Compound  Symmetry  Method  Result
Nb3Mn8Rh  P3m1  r2SCAN meta-GGA  rhodium electric field gradient (Vzz) -1.47 ×10²¹ V/m²; η of the EFG at Rh 0.06
LaYRh2B2N2  P4mm  r2SCAN meta-GGA  lanthanum electric field gradient (Vzz) -11.5 ×10²¹ V/m²; η of the EFG at La 0.00; La quadrupolar coupling constant CQ (absolute value) 57.2 MHz; highest ν_NQR(La) 12.3 MHz; yttrium electric field gradient (Vzz) -10.4 ×10²¹ V/m²; η of the EFG at Y 0.00
Sr3ZnRu2O9  P-3m1  r2SCAN meta-GGA  zinc electric field gradient (Vzz) -0.087 ×10²¹ V/m²; η of the EFG at Zn 0.00; Zn quadrupolar coupling constant CQ (absolute value) 0.257 MHz; highest ν_NQR(Zn) 0.077 MHz; ruthenium electric field gradient (Vzz) -0.44 ×10²¹ V/m²; η of the EFG at Ru 0.00
RhInSn  I4/mmm  r2SCAN meta-GGA  tin electric field gradient (Vzz) -6.66 ×10²¹ V/m²; η of the EFG at Sn 0.00
Rb2CaNpO4  P2/m  r2SCAN+U  calcium electric field gradient (Vzz) 3.30 ×10²¹ V/m²; η of the EFG at Ca 0.20; Ca quadrupolar coupling constant CQ (absolute value) 3.25 MHz; highest ν_NQR(Ca) 0.694 MHz
Ba9Nb2O(CN2)N8  P-1  r2SCAN meta-GGA  carbon electric field gradient (Vzz) -3.82 ×10²¹ V/m²; η of the EFG at C 0.01; oxygen electric field gradient (Vzz) 1.61 ×10²¹ V/m²; η of the EFG at O 0.66; O quadrupolar coupling constant CQ (absolute value) 0.994 MHz; highest ν_NQR(O) 0.278 MHz
Ba2Ca4Bi3F2  I4/mmm  r2SCAN+rVV10  barium electric field gradient (Vzz) 6.46 ×10²¹ V/m²; η of the EFG at Ba 0.00; Ba quadrupolar coupling constant CQ (absolute value) 36.8 MHz; highest ν_NQR(Ba) 18.4 MHz; calcium electric field gradient (Vzz) 1.84 ×10²¹ V/m²; η of the EFG at Ca 0.18
PtSc4Se2S  P2/m  r2SCAN meta-GGA  sulfur electric field gradient (Vzz) -1.01 ×10²¹ V/m²; η of the EFG at S 0.55; S quadrupolar coupling constant CQ (absolute value) 1.69 MHz; highest ν_NQR(S) 0.888 MHz
ScC  Pnma  r2SCAN meta-GGA  carbon electric field gradient (Vzz) 1.20 ×10²¹ V/m²; η of the EFG at C 0.28
Ag(IO3)2  P21  r2SCAN meta-GGA  silver electric field gradient (Vzz) -10.2 ×10²¹ V/m²; η of the EFG at Ag 0.21
RbVP2S7  C2  r2SCAN+rVV10  rubidium electric field gradient (Vzz) 3.02 ×10²¹ V/m²; η of the EFG at Rb 0.52; Rb quadrupolar coupling constant CQ (absolute value) 9.75 MHz; highest ν_NQR(Rb) 5.09 MHz; vanadium electric field gradient (Vzz) -7.59 ×10²¹ V/m²; η of the EFG at V 0.23
PtAlSe4  P2/m  r2SCAN+rVV10  aluminum electric field gradient (Vzz) 1.21 ×10²¹ V/m²; η of the EFG at Al 0.77; Al quadrupolar coupling constant CQ (absolute value) 4.30 MHz; highest ν_NQR(Al) 1.18 MHz
ZnCoF5  C2/c  r2SCAN+U  zinc electric field gradient (Vzz) 2.60 ×10²¹ V/m²; η of the EFG at Zn 0.82; Zn quadrupolar coupling constant CQ (absolute value) 7.68 MHz; highest ν_NQR(Zn) 2.09 MHz; cobalt electric field gradient (Vzz) 17.2 ×10²¹ V/m²; η of the EFG at Co 0.41
CuAgIn  Pnma  r2SCAN meta-GGA  indium electric field gradient (Vzz) 5.26 ×10²¹ V/m²; η of the EFG at In 0.59; In quadrupolar coupling constant CQ (absolute value) 98.3 MHz; highest ν_NQR(In) 15.9 MHz
FrEuBi  P4/nmm  r2SCAN+rVV10  francium electric field gradient (Vzz) 0.66 ×10²¹ V/m²; η of the EFG at Fr 0.84; europium electric field gradient (Vzz) 6.27 ×10²¹ V/m²; η of the EFG at Eu 0.08; Eu quadrupolar coupling constant CQ (absolute value) 137 MHz; highest ν_NQR(Eu) 41.0 MHz
Li2CeI8  C2/m  r2SCAN+rVV10  lithium electric field gradient (Vzz) 0.025 ×10²¹ V/m²; η of the EFG at Li 0.66; Li quadrupolar coupling constant CQ (absolute value) 0.024 MHz; highest ν_NQR(Li) 0.013 MHz
C18H10FeN6Pd  Pnnm  r2SCAN+rVV10  iron electric field gradient (Vzz) -2.30 ×10²¹ V/m²; η of the EFG at Fe 0.80
Y6Sb3TeSe2  C2/m  r2SCAN+rVV10  tellurium electric field gradient (Vzz) -4.45 ×10²¹ V/m²; η of the EFG at Te 0.95; selenium electric field gradient (Vzz) -2.61 ×10²¹ V/m²; η of the EFG at Se 0.52
CdTlSb  Pnma  r2SCAN+rVV10  cadmium electric field gradient (Vzz) 3.70 ×10²¹ V/m²; η of the EFG at Cd 0.47; thallium electric field gradient (Vzz) 3.99 ×10²¹ V/m²; η of the EFG at Tl 0.76
C6H4N2O7U  C2  r2SCAN+rVV10  uranium electric field gradient (Vzz) 104 ×10²¹ V/m²; η of the EFG at U 0.28
K2NaLiS2  Ibam  r2SCAN meta-GGA  sulfur electric field gradient (Vzz) 1.06 ×10²¹ V/m²; η of the EFG at S 0.37; S quadrupolar coupling constant CQ (absolute value) 1.78 MHz; highest ν_NQR(S) 0.911 MHz
La2Cu2In  P4/mbm  r2SCAN meta-GGA  lanthanum electric field gradient (Vzz) 1.25 ×10²¹ V/m²; η of the EFG at La 0.44; La quadrupolar coupling constant CQ (absolute value) 6.20 MHz; highest ν_NQR(La) 1.30 MHz; copper electric field gradient (Vzz) 5.74 ×10²¹ V/m²; η of the EFG at Cu 0.26
Ti2MnFePt2Ga2  P-4m2  r2SCAN meta-GGA  titanium electric field gradient (Vzz) -0.89 ×10²¹ V/m²; η of the EFG at Ti 0.30; Ti quadrupolar coupling constant CQ (absolute value) 5.29 MHz; highest ν_NQR(Ti) 1.12 MHz; manganese electric field gradient (Vzz) 0.21 ×10²¹ V/m²; η of the EFG at Mn 0.00
RbTlBe2F6  Imma  r2SCAN meta-GGA  rubidium electric field gradient (Vzz) -3.55 ×10²¹ V/m²; η of the EFG at Rb 0.66; Rb quadrupolar coupling constant CQ (absolute value) 11.5 MHz; highest ν_NQR(Rb) 6.14 MHz; thallium electric field gradient (Vzz) -3.15 ×10²¹ V/m²; η of the EFG at Tl 0.13